* tetragonal Pd2STh2 (I4/mmm, no. 139): r2SCAN+rVV10, from the Fermi surface mean plasma frequency 3.54 eV
* double perovskite Ca2O6SbSc: r2SCAN low-frequency dielectric constant 17.8
* LiAgCl2 (P4/mmm): r2SCAN V/N 19.9 Å³ per atom
* rhombohedral PbS2Sr (R-3m, no. 166): an optimally tuned hybrid (PBE-based, with a spin-orbit correction) calculated band gap indirectness (E_dir − Eg) from the optimally tuned hybrid 0.00 eV